When Ta3Os (Pm-3n) is calculated with r2SCAN, the crystallographic density Dx is 17.89 g/cm^3, the average nearest-neighbor distance ⟨dNN⟩ is 2.648 Å, the a-axis lattice constant is 5.143 Å and the mean Os-site bond distance (CN = 12) is 2.875 Å.